{"formula": "the gas-phase insertion Ga(CH3)3 + SiHCl → Ga(SiHClCH3)(CH3)2", "xc": "PW6B95-D3(BJ)//ωB97X-D3(BJ)", "molar reaction enthalpy Δ_rH at T = 298 K [kJ/mol]": -215.0}
{"formula": "ligand-exchange pathway from TaH2F3 + AlH3 to TaH3F2 + AlH2F in the gas phase", "xc": "PW6B95-D3(BJ)//ωB97X-D3(BJ)", "remark": "not checked against measurements", "molar reaction enthalpy Δ_rH at T = 298 K [kJ/mol]": -17.7}
{"formula": "ligand-exchange pathway from MoBr4 + SiH2Cl2 to MoHBr3 + SiHBrCl2 in the gas phase", "xc": "PBE0-D3(BJ)//ωB97X-D3(BJ)", "remark": "not checked against measurements", "molar reaction enthalpy Δ_rH at T = 298 K [kJ/mol]": 32.3}
{"formula": "the gas-phase protolysis SiF4 + H2O2 → SiF3OOH + HF", "xc": "ωB97M-V//ωB97X-D3(BJ)", "molar reaction enthalpy Δ_rH at T = 298 K [kJ/mol]": 50.9, "Gibbs free energy of the products relative to the reactants at 100 °C and 1 bar [kJ/mol]": 49.5, "Gibbs free energy of the products relative to the reactants at 200 °C and 1 bar [kJ/mol]": 49.0, "Gibbs free energy of the products relative to the reactants at 300 °C and 1 bar [kJ/mol]": 48.3, "Gibbs free energy of the products relative to the reactants at 400 °C and 1 bar [kJ/mol]": 47.4}
{"formula": "ligand-exchange pathway from WO2Cl2 + SiH2Cl2 to WH(O)2Cl + SiHCl3 in the gas phase", "xc": "r2SCAN-D4//ωB97X-D3(BJ)", "remark": "not checked against measurements", "molar reaction enthalpy Δ_rH at T = 298 K [kJ/mol]": 41.9}
{"formula": "gas-phase conversion of Ta(NH2)Br4 to Ta(NH2)2Br3 via protonolysis by NH3 with release of HBr", "xc": "PBE0-D3(BJ)//ωB97X-D3(BJ)", "remark": "the same calculation in ωB97M-V missed its lab check on transition metals' reaction enthalpies", "molar reaction enthalpy Δ_rH at T = 298 K [kJ/mol]": 46.7}
{"formula": "the gas-phase protolysis Ta(CH3O)2(CH3)Cl2 + CH3OH → Ta(CH3O)3Cl2 + CH4", "xc": "r2SCAN-D4//ωB97X-D3(BJ)", "remark": "the same calculation in ωB97M-V missed its lab check on transition metals' reaction enthalpies", "molar reaction enthalpy Δ_rH at T = 298 K [kJ/mol]": -155.2}
{"formula": "the gas-phase protolysis Ti(NH2)Br3 + NH3 → Ti(NH2)2Br2 + HBr", "xc": "PBE0-D3(BJ)//ωB97X-D3(BJ)", "remark": "the same calculation in ωB97M-V missed its lab check on transition metals' reaction enthalpies", "molar reaction enthalpy Δ_rH at T = 298 K [kJ/mol]": 68.8}
{"formula": "gas-phase conversion of Al(C2H5)F2 to AlF3 via protonolysis by HF with release of C2H6", "xc": "PW6B95-D3(BJ)//ωB97X-D3(BJ)", "molar reaction enthalpy Δ_rH at T = 298 K [kJ/mol]": -169.9}
{"formula": "the gas-phase ligand exchange Rh(CH3)Cl2 + Al(CH3)3 → Rh(CH3)2Cl + Al(CH3)2Cl", "xc": "r2SCAN-D4//ωB97X-D3(BJ)", "remark": "not checked against measurements", "molar reaction enthalpy Δ_rH at T = 298 K [kJ/mol]": -96.0}
{"formula": "Sc(N(CH3)2)3 + H → Sc(CH3NCH2)(N(CH3)2)2 + H2 in the gas phase", "xc": "ωB97M-V//ωB97X-D3(BJ)", "remark": "this method missed its lab check on transition metals' reaction enthalpies", "molar reaction enthalpy Δ_rH at T = 298 K [kJ/mol]": -91.7, "Gibbs free energy of the products relative to the reactants at 100 °C and 1 bar [kJ/mol]": -102.9, "Gibbs free energy of the products relative to the reactants at 200 °C and 1 bar [kJ/mol]": -106.1, "Gibbs free energy of the products relative to the reactants at 300 °C and 1 bar [kJ/mol]": -109.4, "Gibbs free energy of the products relative to the reactants at 400 °C and 1 bar [kJ/mol]": -112.7}
{"formula": "ligand-exchange pathway from MoO2I2 + TiCl4 to MoO2ClI + TiCl3I in the gas phase", "xc": "PBE0-D3(BJ)//ωB97X-D3(BJ)", "remark": "not checked against measurements", "molar reaction enthalpy Δ_rH at T = 298 K [kJ/mol]": 11.3}
{"formula": "gas-phase protolysis TaH3Cp2 + HCl → TaH2Cp2Cl + H2", "xc": "PBE0-D3(BJ)//ωB97X-D3(BJ)", "remark": "the same calculation in ωB97M-V missed its lab check on transition metals' reaction enthalpies", "molar reaction enthalpy Δ_rH at T = 298 K [kJ/mol]": -70.6}
{"formula": "the gas-phase protolysis Rh(C2H4)2Cp + HBr → Rh(C2H4)2Br + CpH", "xc": "r2SCAN-D4//ωB97X-D3(BJ)", "remark": "the same calculation in ωB97M-V missed its lab check on transition metals' reaction enthalpies", "molar reaction enthalpy Δ_rH at T = 298 K [kJ/mol]": 72.0}
{"formula": "gas-phase conversion of RuCl2(CO)3 to Ru(CH3O)Cl(CO)3 via protonolysis by CH3OH with release of HCl", "xc": "r2SCAN-D4//ωB97X-D3(BJ)", "remark": "the same calculation in ωB97M-V missed its lab check on transition metals' reaction enthalpies", "molar reaction enthalpy Δ_rH at T = 298 K [kJ/mol]": 41.3}
{"formula": "gas-phase abstraction pathway from Nb(CH3)3Cl2 + CH3 to Nb(CH2)(CH3)2Cl2 + CH4", "xc": "r2SCAN-D4//ωB97X-D3(BJ)", "remark": "the same calculation in ωB97M-V missed its lab check on transition metals' reaction enthalpies; a species has a lower, rearranged form", "molar reaction enthalpy Δ_rH at T = 298 K [kJ/mol]": -34.2}
{"formula": "gas-phase ligand exchange MoO2F2 + Al(N(CH3)2)3 → MoO2(N(CH3)2)F + Al(N(CH3)2)2F", "xc": "r2SCAN-D4//ωB97X-D3(BJ)", "remark": "not checked against measurements", "molar reaction enthalpy Δ_rH at T = 298 K [kJ/mol]": -87.3}
{"formula": "the gas-phase abstraction TaH3Cp2 + CH3 → TaH2Cp2 + CH4", "xc": "ωB97M-V//ωB97X-D3(BJ)", "remark": "this method missed its lab check on transition metals' reaction enthalpies; strong spin-orbit coupling is left out", "molar reaction enthalpy Δ_rH at T = 298 K [kJ/mol]": -179.7, "Gibbs free energy of the products relative to the reactants at 100 °C and 1 bar [kJ/mol]": -179.0, "Gibbs free energy of the products relative to the reactants at 200 °C and 1 bar [kJ/mol]": -178.4, "Gibbs free energy of the products relative to the reactants at 300 °C and 1 bar [kJ/mol]": -177.6, "Gibbs free energy of the products relative to the reactants at 400 °C and 1 bar [kJ/mol]": -176.6}
{"formula": "gas-phase abstraction MoHCp(CO)3 + Cl → MoCp(CO)3 + HCl", "xc": "PBE0-D3(BJ)//ωB97X-D3(BJ)", "remark": "the same calculation in ωB97M-V missed its lab check on transition metals' reaction enthalpies", "molar reaction enthalpy Δ_rH at T = 298 K [kJ/mol]": -144.7}
{"formula": "gas-phase conversion of NiClI to NiI2 via protonolysis by HI with release of HCl", "xc": "PW6B95-D3(BJ)//ωB97X-D3(BJ)", "remark": "the same calculation in ωB97M-V missed its lab check on transition metals' reaction enthalpies", "molar reaction enthalpy Δ_rH at T = 298 K [kJ/mol]": -22.3}
{"formula": "gas-phase protolysis SiH(CH3)3 + CH3C(O)OH → SiH(CH3)2(OC(CH3)(O)) + CH4", "xc": "PW6B95-D3(BJ)//ωB97X-D3(BJ)", "molar reaction enthalpy Δ_rH at T = 298 K [kJ/mol]": -104.3}
{"formula": "the gas-phase protolysis Rh(CH2CHCHCH2)Cp + HBr → Rh(CH2CHCHCH2)Br + CpH", "xc": "PW6B95-D3(BJ)//ωB97X-D3(BJ)", "remark": "the same calculation in ωB97M-V missed its lab check on transition metals' reaction enthalpies", "molar reaction enthalpy Δ_rH at T = 298 K [kJ/mol]": 76.8}
{"formula": "the gas-phase protolysis YCl3 + HN(CH3)2 → Y(N(CH3)2)Cl2 + HCl", "xc": "r2SCAN-D4//ωB97X-D3(BJ)", "remark": "the same calculation in ωB97M-V missed its lab check on transition metals' reaction enthalpies", "molar reaction enthalpy Δ_rH at T = 298 K [kJ/mol]": 105.6}
{"formula": "the gas-phase protolysis Rh(CH2CHCHCH2)Cp + HI → Rh(CH2CHCHCH2)I + CpH", "xc": "PBE0-D3(BJ)//ωB97X-D3(BJ)", "remark": "the same calculation in ωB97M-V missed its lab check on transition metals' reaction enthalpies", "molar reaction enthalpy Δ_rH at T = 298 K [kJ/mol]": 61.4}